Q: What does DFT (r2SCAN) give for an O atom (bonded to 1 In and 2 Ga at 1.88 to 2.08 Å) in amorphous phase of InGaZnO4 (3 K/ps quench) (defect-free, quenched sample 8) (remark: such values missed their lab check; a learned potential made the glass)?
A: The ¹⁷O QCC (C_Q) is 5.51 MHz and the quadrupolar asymmetry is 0.20.